First-principles data

r²SCAN predicts that IrPd3 (I4/mmm) has a calculated bandgap energy of 0.00 eV.